Calculated properties

Formula  Space group  Functional  Result
MnFeAlS4  P4122  r2SCAN + spin-orbit coupling  orbital moments (spins along c, Mn) 0.006 μB; orbital moments (spins along c, Fe) 0.037 μB; orbital moments (spins along a, Mn) 0.006 μB; orbital moments (spins along a, Fe) 0.037 μB
CoPdPt2  R-3m  r2SCAN + spin-orbit coupling  orbital moments (spins along c, Pd) 0.039 μB; orbital moments (spins along c, Pt) 0.055 μB; orbital moments (spins along a, Co) 0.042 μB; orbital moments (spins along a, Pd) 0.011 μB; orbital moments (spins along a, Pt) 0.087 μB
WMnIr2  I4/mmm  r2SCAN + spin-orbit coupling  orbital moments (spins along c, W) -0.049 μB; orbital moments (spins along a, W) -0.021 μB
ScCoNi2C  P4/mmm  r2SCAN + spin-orbit coupling  orbital moments (spins along c, Sc) -0.008 μB; orbital moments (spins along a, Co) 0.025 μB
FeCo2SnN  P4/mmm  r2SCAN + spin-orbit coupling  orbital moments (spins along c, Fe) 0.059 μB; orbital moments (spins along c, Co) 0.009 μB; orbital moments (spins along c, Sn) -0.002 μB; orbital moments (spins along c, N) 0.007 μB; orbital moments (spins along a, Fe) 0.016 μB
Co2Ni5Cu2  C2/m  r2SCAN + spin-orbit coupling  orbital moments (spins along [1 0 −0.03], Co) 0.085 μB
AuCrSe2  R-3m  r2SCAN + spin-orbit coupling  orbital moments (spins along c, Cr) 0.019 μB; orbital moments (spins along c, Se) 0.007 μB; orbital moments (spins along a, Cr) -0.011 μB
Rh2Pt9Ag  P4/mmm  r2SCAN + spin-orbit coupling  orbital moments (spins along c, Rh) -0.010 μB; orbital moments (spins along a, Rh) 0.023 μB